DFT results

PBEsol on HSE06 geometries predicts that a defect pair of Li incorporated on the Ga sublattice and Mn incorporated on the Ga sublattice in gallium nitride (GaN) (charge +1, spin 1/2, about Cs symmetry, nucleus: Ga with 4 N at 1.92 to 1.96 Å, 6.12 Å from the atom with the most spin, mean of 2 alike) (remark: the ground state is unsure; may not be the lowest state of this charge; may be spin-contaminated; the isotropic part lacks core polarization) has an A_iso(⁶⁹Ga) of 68.7 MHz and an axial hyperfine coupling constant b of ⁶⁹Ga (with A∥ = a + 2b) of 1.13 MHz.
DD-PBE0 on HSE06 geometries predicts that a defect pair of Be incorporated on the Ga sublattice and Mg incorporated on the Ga sublattice in β-gallium oxide (charge -1, spin 1/2, on the Ga site with 4 O at a mean 1.84 Å and the Ga site with 6 O at a mean 2.00 Å, about C1 symmetry, nucleus: Ga with 4 O at 1.81 to 1.91 Å, 1.91 Å from the atom with the most spin) (remark: the isotropic part lacks core polarization) has an A_iso(⁶⁹Ga) of -80.3 MHz and an axial hyperfine coupling constant b of ⁶⁹Ga (with A∥ = a + 2b) of -1.39 MHz.
PBEsol on HSE06 geometries gives a defect pair of Be incorporated on the Ga sublattice and the As vacancy in gallium arsenide (GaAs) (charge +1, spin 1/2, about Cs symmetry, nucleus: Ga with 4 As at 2.45 to 2.47 Å, 4.04 Å from the atom with the most spin) (remark: this charge is never the stable one; the isotropic part lacks core polarization) an A_iso(⁶⁹Ga) of 56.6 MHz and an axial hyperfine coupling constant b of ⁶⁹Ga (with A∥ = a + 2b) of 4.07 MHz.
DD-PBE0 on HSE06 geometries predicts that Te on P's site next to a vacancy of Ga in zinc-blende GaP in F-43m (charge -1, spin 1/2, about Cs symmetry, nucleus: Ga with 4 P at 2.35 to 2.38 Å, 2.35 Å from the atom with the most spin, mean of 2 alike) (remark: the isotropic part lacks core polarization) has an A_iso(⁶⁹Ga) of -42.2 MHz and an axial hyperfine coupling constant b of ⁶⁹Ga (with A∥ = a + 2b) of 2.77 MHz.